Simulation summary

When one impact of a neutral 50 eV Kr atom on fluorinated monoclinic HfO2(-111) with 18.3 × 10¹⁴ F atoms/cm² (incident along the normal, aimed at a point 0.1 Å from the highest Hf atom, on a line that passes 0.54 Å from F 1.8 Å above the top and 0.10 Å from Hf at the top, slab at 0 K, depths below the host's highest atom, negative above it) is calculated with r2SCAN molecular dynamics (remark: one trajectory, not a mean), the instantaneous penetration depth of the projectile at 43.8 fs is -1.55 Å, the instantaneous penetration depth of the projectile at 55 fs is -1.46 Å, the instantaneous penetration depth of the projectile at 102.1 fs is -2.40 Å, the instantaneous penetration depth of the projectile at 125.1 fs is -2.97 Å, the instantaneous penetration depth of the projectile at 144.7 fs is -3.49 Å and the instantaneous penetration depth of the projectile at 186 fs is -4.63 Å.